Computed values

Within r²SCAN+U, Co5Ni10O16 (R-3m) is found to have an OER overpotential of 0.63 V, a ΔG_O* − ΔG_OH* of 1.86 eV and a ΔG_OH* of 1.40 eV. Within r²SCAN, Y3La3Cs2Ge5Se7 (P1) is found to have a ρ of 4.95 g/cm^3, an energy above the convex hull of competing phases of 151 meV per atom, a cohesive energy per atom of 4.60 eV per atom and a D(EF) of 0.15 per eV per atom. Within r²SCAN, TaBe (Cmcm) is found to have a ρ of 12.09 g/cm^3, a cohesive energy per atom of 6.09 eV per atom and a D(EF) of 0.602 per eV per atom. Within r²SCAN, SnZn3Li2S6 (203) (P-42_1m) (remark: perhaps lowered by a distortion) is found to have a surface energy σ of 0.62 J m-2.